Simulation summary

In2Al4N3Sb3 [P3m1, No. 156] by WC => average DOS within approximately ±0.4 eV of the Fermi level 0.350 states/eV per atom